First-principles data

rutile RuO2, N on the O site (NO), substituted fraction x = 1/16 by PBEsol → ΔE_sub 2.33 eV
CsRbSCl6 (#216), vanadium on the S site, substituted fraction x = 1/4 by PET-OMat-S (machine-learned potential) → ΔE_sub -5.02 eV
WCrAl10 (#149), Zn on the Al site (ZnAl) (site 2 of 5), substituted fraction x = 1/30 by r2SCAN → ΔE_sub 0.64 eV
Mg2SnSiO6 (R3), Sb substituting for Si, 1 in 4 by r2SCAN+D3(BJ) (remark: doubtful: it includes the strain energy of another functional's geometry) → ΔE_sub 6.02 eV
WSi2C3 (#156), B on the C site (BC) (site 4 of 6), substituted fraction x = 1/24 by PBE → ΔE_sub 1.45 eV
orthorhombic NiSi (#62), Al on the Si site (AlSi), substituted fraction x = 1/16 by MACE-MPA-0 (machine-learned potential) → ΔE_sub -0.06 eV
cuprostibite (Cu2Sb), Bi on the Sb site (BiSb), substituted fraction x = 1/8 by PBE → ΔE_sub 0.34 eV
CaCu5-type GdCo5, Lu on the Gd site (LuGd), substituted fraction x = 1/6 by PBEsol (remark: not the ground state) → ΔE_sub -0.31 eV